Within BLYP, InGa3Al2P6 (P3m1) is found to have a cell volume per atom of 23 A^3/atom.